First-principles data

At the r2SCAN+rVV10 level, a single Zn adatom on bare GaN(10-10) shows a distance to the nearest N atom (at its lowest site) of 2.01 Å, a height above the clean surface's outermost atom (at its lowest site) of 1.52 Å, a Bader charge (at its lowest site) of 0.34 e and a magnitude of its Hirshfeld spin moment (at its lowest site) of 0.00 μB.

At the transition-state theory on r2SCAN+rVV10 level, the reaction [C5H7O2]* + Ru(chd)(CO)3 → [C5H7O2]Ru(chd)(CO)2* + CO (Ru(chd)(CO)3 = tricarbonyl(1,3-cyclohexadiene)ruthenium) at a full inhibitor layer of acetylacetone (enol) (bound by Hacac → C5H7O2* + ½ H2; 2.5 per nm²), less one molecule per cell, on clean Ru(0001) (1.57 nm² supercell, gas pressure 10 Pa) (remark: not checked against measurements; an unconfirmed saddle; the product can fall back, so it assumes a further step that takes 1 s; with estimated vibrations) shows a log10 of the net rate per site in s⁻¹, ignoring competing reactions (150 °C) of -23.2, a log10 of the net rate per site in s⁻¹, ignoring competing reactions (250 °C) of -18.7 and a log10 of the net rate per site in s⁻¹, ignoring competing reactions (350 °C) of -14.3.

According to HSE06-D3(BJ)//r2SCAN+rVV10, the reaction Zr(CH3)2* + 2 F* → Zr vacancy + ZrF2(CH3)2(g) at a top Zr atom (originally bonded to 6 F) on ZrF$_4$ in the amorphous phase (1.39 nm² surface cell) (remark: not checked against measurements; one site of one small amorphous model) has a desorption energy of the etch product of 2.76 eV.

According to r2SCAN-D4/SMD//B3LYP-D4 with 12 explicit outer waters, the aqueous [SbCl$_2$(OH)$_4$]⁻/[SbCl$_2$(OH)$_2$]⁻ redox couple (reduction consumes 2 H⁺ and 2 e⁻ and releases 2 H$_2$O) (remark: the method's mean absolute error on like measurements is 0.30 V) has a standard reduction potential vs SHE of 0.59 V.

At the transition-state theory on HSE06-D3(BJ)//r2SCAN+rVV10 level, the reaction O-H* + Ru(EtCp)2 → O-Ru(EtCp)* + EtCpH (Ru(EtCp)2 = bis(ethylcyclopentadienyl)ruthenium) at a full inhibitor layer of acetic acid (bound by AcOH + OH* → C2H3O2* + H2O; 5.4 per nm²) on amorphous Al$_2$O$_3$ film surface with an areal OH density of 7.2/nm² (1.11 nm² supercell, gas pressure 10 Pa) (remark: not checked against measurements; crowded by its periodic images; from a constrained structure, not a true saddle; one patch of a glass that a learned potential made; the final products' energy is unknown; the reference layer relaxed to a lower form; the slab has a lower form; with estimated vibrations) shows a log10 of the net rate per site in s⁻¹, ignoring competing reactions (150 °C) of -72.7, a log10 of the net rate per site in s⁻¹, ignoring competing reactions (250 °C) of -59.3 and a log10 of the net rate per site in s⁻¹, ignoring competing reactions (350 °C) of -50.2.

At the ωB97M-V//ωB97X-D3(BJ) level, the gas-phase ion-pair formation e⁻ + ZnEt(OH) → ZnEt⁺ + OH⁻ + e⁻ (remark: not checked against measurements) shows a thermochemical threshold energy at 0 K of 9.59 eV.

At the transition-state theory on ωB97M-V//r2SCAN+rVV10 level, the reaction RuO2(OH)(μ-O)* + H2 → RuHO(OH)2(μ-O)* on methylated amorphous SiO2 (a model of SiOCH), with 2.8 Si-CH3 and 1.4 OH per nm², carrying the product of C-H* + RuO4 → C-(RuO4·H)* (1.45 nm² cell, gas at 10 Pa) (remark: not checked against measurements; one patch of a glass that a learned potential made; the product can fall back, so it assumes a further step that takes 1 s; the slab may have a lower form) shows a log10 of the net rate per site in s⁻¹, ignoring competing reactions (150 °C) of -12.7, a log10 of the net rate per site in s⁻¹, ignoring competing reactions (250 °C) of -9.8, a log10 of the net rate per site in s⁻¹, ignoring competing reactions (350 °C) of -7.8 and a log10 of the net rate per site in s⁻¹, ignoring competing reactions (450 °C) of -6.4.

At the DFT-LDA level, anatase TiO$_2$ with 2 O replaced by N and 1 O vacancy per 8 f.u. (minimum-energy configuration among those examined, no residual stress, sp. gr. C2/m, anatase parent-cell axes (a ≤ b), monodomain at constant strain and 0 K) (remark: the same calculation in r2SCAN+rVV10 missed its lab check) shows a mean static permittivity of 36.0, a static permittivity along a of 31.2, a static permittivity along b of 54.6 and a static permittivity along c of 22.2.

According to r2SCAN (VASP), C_Si at the (111) CTB in Si (elemental silicon) [No. 227] (q = 0) has a relaxation volume (far from the fault) of -24.7 Å³.

At the scalar-relativistic r2SCAN level, an isolated neutral K–Ti atom pair (state: lowest found, energy reference: free atoms) (remark: not checked against measurements) shows an interaction energy (0.5 Å apart) of 886.5 eV, an interaction energy (0.6 Å apart) of 530.4 eV and an interaction energy (0.7 Å apart) of 323.8 eV.

At the optB88-vdW//rev-vdW-DF2 level, the dissociation of SiOC(CH$_3$)(CHC(CH$_3$)(O))* into acac* and Si* on Ir(211) (acac: acetylacetonate) (remark: not checked against measurements) shows a reaction energy (each species adsorbed separately) of 0.21 eV.

According to r2SCAN+rVV10, an inhibitor layer of hexamethyldisilazane (bound by SiMe3(NHSiMe3) → Si2C6H18N* + ½ H2) on clean Cu(111) (1.48 nm² supercell) (remark: this method missed its lab check on layers' densities and losses; the full layer is unfavourable at 200 °C and 100 Pa; this layer may not form) has a saturation coverage (until sites run out or further molecules gain over 0.5 eV less than the first) of 2.7 molecules per nm².